DFT results

1. C_Si + H near the 4H-SiC/SiO2 interface (polar faces), depth 1.4 Å in the 4H-SiC, SiO2 on C-face (000-1), interface 2: HSE06 (remark: one site in one model; one charge is only metastable; includes a wider rearrangement of the stack; its depth differs with its charge; this method missed its lab check) E_t − E_v (+2/+1), 4H-SiC -0.46 eV